DFT results

[r2SCAN] SrRhPtGa2 (P4/nmm): density of electronic states at ε_F = 0.39 per eV per atom
[r2SCAN] TaPdAl2 (P4/mmm): density of electronic states at ε_F = 0.37 per eV per atom
[r2SCAN] cubic MnPd6Cu (Fm-3m): density of electronic states at ε_F = 1.00 per eV per atom
[r2SCAN] orthorhombic Zr3AuAl3 (Cmcm): density of electronic states at ε_F = 0.54 per eV per atom
[r2SCAN] tetragonal Mg4PdGa3 (P4/mmm): density of electronic states at ε_F = 0.34 per eV per atom
[r2SCAN] monoclinic Zr4W2Ga3C3 (C2/c): density of electronic states at ε_F = 0.30 per eV per atom
[r2SCAN] tetragonal ordered Sr0.5Ca2.5Cd2 (P4/mmm): density of electronic states at ε_F = 0.74 per eV per atom
[r2SCAN+rVV10] orthorhombic Sr4Bi2N (Cmmm): density of electronic states at ε_F = 0.54 per eV per atom
[r2SCAN] Sc4Hf3NbN8 (R-3m): density of electronic states at ε_F = 0.26 per eV per atom
[r2SCAN] hexagonal PdAu6In (P-6m2): density of electronic states at ε_F = 0.31 per eV per atom
[r2SCAN] tetragonal Sr2Zn3Al4Si (P-4m2): density of electronic states at ε_F = 0.28 per eV per atom
[r2SCAN] orthorhombic CaGa4Al2 (Cmcm): density of electronic states at ε_F = 0.30 per eV per atom
[r2SCAN+U] rhombohedral Tl2Co3AcF12 (R-3): density of electronic states at ε_F = 0.25 per eV per atom
[r2SCAN+rVV10] orthorhombic Mg3InBi (Cmcm): density of electronic states at ε_F = 0.31 per eV per atom
[r2SCAN+rVV10] cubic HgIn2Bi (Fm-3m): density of electronic states at ε_F = 0.30 per eV per atom
[r2SCAN] Ti4CSb (C2/c): density of electronic states at ε_F = 0.68 per eV per atom
[r2SCAN] monoclinic Ag3Pd3GaO8 (C2/m): density of electronic states at ε_F = 0.040 per eV per atom
[r2SCAN] tetragonal ZrRh3Al2 (P4/mmm): density of electronic states at ε_F = 0.42 per eV per atom
[r2SCAN+U] Sr2MnRhO6 (I4/m): density of electronic states at ε_F = 0.38 per eV per atom
[r2SCAN+rVV10] monoclinic MnTaSe4 (P2/m): density of electronic states at ε_F = 0.33 per eV per atom
[r2SCAN] tetragonal LaFe9Al4 (I4/mcm): density of electronic states at ε_F = 0.64 per eV per atom
[r2SCAN+rVV10] monoclinic Pt2RhSe6 (C2/m): density of electronic states at ε_F = 0.20 per eV per atom
[r2SCAN] monoclinic CrP4 (C2/c): density of electronic states at ε_F = 0.19 per eV per atom
[r2SCAN] hexagonal HfV2 (P63/mmc): density of electronic states at ε_F = 1.43 per eV per atom
[r2SCAN] tetragonal CrPd9Al2 (P4/mmm): density of electronic states at ε_F = 0.75 per eV per atom
[r2SCAN] La4PdGa12 (Im-3m): density of electronic states at ε_F = 0.26 per eV per atom
[r2SCAN] tetragonal La2O (P4/mmm): density of electronic states at ε_F = 0.99 per eV per atom
[r2SCAN] Ti5Rh4Ir (P4/mmm): density of electronic states at ε_F = 0.86 per eV per atom
[r2SCAN] hexagonal Zr3Co2RuGa3 (P-62m): density of electronic states at ε_F = 0.56 per eV per atom
[r2SCAN] Ba4SrAl5Ge (P-6m2): density of electronic states at ε_F = 0.25 per eV per atom
[r2SCAN] hexagonal YPt4Ga6 (P-6m2): density of electronic states at ε_F = 0.35 per eV per atom
[r2SCAN+rVV10] PdTe2Se2 (C2/m): density of electronic states at ε_F = 0.37 per eV per atom